Calculated properties

crystal & system & theory & remark & result \\
\hline
dried amorphous SiO2, with strained, exposed Si and 1.4 free OH per nm² & C atom (bonded to 3 H and O; C-O 1.48 Å) of intact adsorbed SiPh(OMe)3, coverage 0.69 per nm² & HSE06 ΔSCF on r2SCAN+rVV10 geometries & its lab check passed, but had no case like this; one small patch, and a learned potential made the glass; the surface is metastable, as it has a lower form; at best metastable, as a reacted form is lower & binding energy Eb of the carbon 1s level with respect to the vacuum level of the surface without adsorbates (calibrated to one measured line) 293.06 eV \\
single Co adatom on the Ta(110) surface whose outermost layer is one-quarter Ir & - & RPBE & the same calculation in r2SCAN+rVV10 missed its lab check on metal adatoms; the added element's arrangement is assumed & energy of adsorption from the free atom (negative for stable adsorption) -4.004 eV \\
amorphous Ga-Zn-O with Ga:Zn = 1:2 & O atom (bonded to 2 Ga and 1 Zn at 1.84 to 1.94 Å), defect-free, quenched sample 7 & LAK on r2SCAN geometries & such values missed their lab check; a learned potential made the glass & ¹⁷O quadrupole coupling C_Q (eQV_zz/h) 4.58 MHz \\
reaction RhCl(CO)2* + H* → Rh(CO)2* + HCl* on Si-terminated MnP-type RhSi(011) (axes b < a < c) precovered with 12.6 H per nm² & 1.58 nm² cell & optB88-vdW//rev-vdW-DF2 & the same calculation in rev-vdW-DF2 missed its lab check on clean surfaces' barriers & transition-state energy relative to that on the clean surface, both referenced to the gas phase 1.54 eV \\
gas-phase dissociative ionization e⁻ + NbEtF4 → NbEtF3⁺ + F + 2 e⁻ & - & CCSD(T)//ωB97X-D3(BJ) & not checked against measurements & 0 K thermochemical threshold energy 12.72 eV \\
short-circuited Ti(0001)/Hf0.5Zr0.5O2(001)/Ti(0001) capacitor with a polar Pca2_1 film & 8 cation planes thick, ordered alloy, hcp Ti strained to fit the film, abrupt single-domain model, polarization counted from cubic fluorite, at the interface that the polarization points away from & r2SCAN+rVV10 & not checked against measurements; the film became distorted at an interface & interface distance d from the film's terminal cations to the electrode's first atomic layer 2.74 angstrom; rumpling of the electrode's first atomic plane 0.31 angstrom; Bader charge per unit area of the electrode half nearer the interface 6.20 e/nm²; average net charge on the film's outermost oxygen atoms from Bader analysis -1.40 e; largest outward offset of the film's O from its terminal cation layer 1.69 angstrom \\
gas-phase silylation reaction MoBr4 + Si2Cl6 → Mo(SiCl3)Br3 + SiBrCl3 & - & PW6B95-D3(BJ)//ωB97X-D3(BJ) & not checked against measurements & ΔrH(298 K) -0.5 kJ mol⁻¹ \\
reaction Si(CH3)(N(C(CH3)(NCH(CH3)2))(CH(CH3)2))* → SiN(C(CH3)(NCH(CH3)2))(CH(CH3)2)* + CH3* on Co(0001) & - & harmonic transition-state theory on rev-vdW-DF2 & this method missed its lab check on barriers & log10(kf/s⁻¹) at 200 °C -3.9; log10(kf/s⁻¹) at 300 °C -1.1; log10(kf/s⁻¹) at 400 °C 0.9; log10 of the site-normalized backward rate constant in s⁻¹ at unit coverages, 300 °C 0.4 \\